Calculated properties

amorphous SiO2 with one OH group to six Si (modelled as Si36O75H6), one CO molecule, at one cell's lowest site, centred 3 Å from the nearest atom of the undisturbed glass, closest contact O to O 3.06 Å, at rest | r²SCAN+rVV10 (remark: the glass is a bond-switching model) | molecular Bader charge 0.00 e | bond distance within the molecule 1.137 Å | max. glass-atom displacement 0.96 Å | strain energy stored in the glass 0.03 eV
amorphous SiO2 of low density, one H2 molecule, at one cell's bottleneck, in a ring of 9 Si and 9 O atoms, centred 2.32 Å from the nearest atom of the undisturbed glass, closest contact H to O 2.15 Å, at the transition state | r²SCAN+rVV10 (remark: the glass is a bond-switching model) | molecular Bader charge 0.00 e | bond distance within the molecule 0.741 Å | max. glass-atom displacement 0.24 Å | strain energy stored in the glass 0.06 eV
amorphous InGaZnO4, one H2 molecule, at one cell's bottleneck, in a ring of 1 Ga, 1 In, 2 Zn and 4 O atoms, centred 2 Å from the nearest atom of the undisturbed glass, closest contact H to Zn 1.97 Å, at the transition state | r²SCAN+rVV10 (remark: a learned potential made the glass; bonds of the glass change; for the intact gas, which may also react with the glass) | molecular Bader charge -0.02 e | bond distance within the molecule 0.753 Å | max. glass-atom displacement 1.37 Å | strain energy stored in the glass 0.76 eV
PSG with a 1:8 P:Si atomic ratio (modeled as Si32P4O74), one NO molecule, saddle point at the diffusion bottleneck in one simulation cell, ring of 9 Si + 1 P + 10 O, center 1.48 Å from the nearest unperturbed host atom, closest contact d(N–O) = 2.53 Å | r²SCAN+rVV10 (remark: the glass is a bond-switching model; the search can miss sites where the gas takes an electron or reacts) | molecular Bader charge -0.04 e | molecular spin population as a fraction of that of the isolated molecule 0.96 | bond distance within the molecule 1.163 Å | max. glass-atom displacement 1.61 Å | strain energy stored in the glass 0.51 eV
amorphous hydrogenated carbon (a-C:H) containing 36 at.% hydrogen (C96H54 model), one NH3 molecule, at rest in the lowest-energy site of one cell, centered 2.12 Å from the nearest atom of the pristine glass, shortest contact H–C 2.11 Å | r²SCAN+rVV10 (remark: the glass is a bond-switching model; for the intact gas, which may also react with the glass) | molecular Bader charge -0.02 e | maximum intramolecular bond length d_max 1.023 Å | max. glass-atom displacement 0.22 Å | strain energy stored in the glass 0.08 eV
organosilicate glass (SiCOH) with one methyl group to each Si (modelled as Si22C22O33H66), one NH3 molecule, at one cell's lowest site, centred 2.28 Å from the nearest atom of the undisturbed glass, closest contact H to H 2.31 Å, at rest | r²SCAN+rVV10 (remark: the glass is a bond-switching model) | molecular Bader charge 0.00 e | maximum intramolecular bond length d_max 1.020 Å | max. glass-atom displacement 0.38 Å | strain energy stored in the glass 0.03 eV
OSG (SiCOH) with two methyl groups per three Si atoms (modeled as Si27C18O45H54), one triplet O2 molecule, saddle point at a single cell's diffusion bottleneck, whose center is 1.84 Å from the closest atom of the guest-free glass, closest contact d(O–H) = 2.23 Å | r²SCAN+rVV10 (remark: the glass is a bond-switching model; the search can miss sites where the gas takes an electron or reacts) | molecular Bader charge -0.03 e | molecular spin population as a fraction of that of the isolated molecule 0.99 | bond distance within the molecule 1.224 Å | max. glass-atom displacement 0.53 Å | strain energy stored in the glass 0.22 eV
amorphous Si-O-C network in which 9% of the atoms are C and none are H (model stoichiometry Si42C10O64), one NO molecule, at rest in the lowest-energy site of one cell, centered 2.91 Å from the nearest atom of the pristine glass, shortest contact N–O 2.97 Å | r²SCAN+rVV10 (remark: the glass is a bond-switching model; the search can miss sites where the gas takes an electron or reacts) | molecular Bader charge 0.00 e | molecular spin population as a fraction of that of the isolated molecule 0.97 | bond distance within the molecule 1.164 Å | max. glass-atom displacement 0.07 Å | strain energy stored in the glass 0.01 eV
a-Si:H with 10 at.% H (H12Si108 model), one HCl molecule, static structure, most stable location in one simulation box, center-to-nearest-atom distance in undisturbed glass: 2.2 Å, shortest H···H contact: 2.34 Å | r²SCAN+rVV10 (remark: a learned potential made the glass; for the intact gas, which may also react with the glass) | molecular Bader charge -0.09 e | bond distance within the molecule 1.313 Å | max. glass-atom displacement 0.34 Å | strain energy stored in the glass 0.13 eV
a-SiC:H with 42 at.% H (modeled as Si40C44H60), one NH3 molecule, transition-state geometry, bottleneck of one simulation cell, centered 1.63 Å from the nearest atom of the unperturbed host, shortest guest–host contact 1.65 Å (H···H) | r²SCAN+rVV10 (remark: the glass is a bond-switching model; a lower path may be missing) | molecular Bader charge 0.01 e | maximum intramolecular bond length d_max 1.018 Å | max. glass-atom displacement 1.00 Å | strain energy stored in the glass 0.37 eV
organosilicate glass (SiCOH) with one methyl group to three Si (modelled as Si30C10O55H30), one H2O molecule, at one cell's bottleneck, centred 1.13 Å from the nearest atom of the undisturbed glass, closest contact H to O 1.84 Å, at the transition state | r²SCAN+rVV10 (remark: the glass is a bond-switching model) | molecular Bader charge 0.00 e | maximum intramolecular bond length d_max 0.973 Å | max. glass-atom displacement 1.45 Å | strain energy stored in the glass 0.42 eV
sp²-bonded amorphous BN, one N2 molecule, at one cell's bottleneck, in a ring of 5 B and 5 N atoms, centred 1.93 Å from the nearest atom of the undisturbed glass, closest contact N to B 1.95 Å, at the transition state | r²SCAN+rVV10 (remark: the glass is a bond-switching model; for the intact gas, which may also react with the glass) | molecular Bader charge -0.27 e | bond distance within the molecule 1.137 Å | max. glass-atom displacement 0.43 Å | strain energy stored in the glass 0.97 eV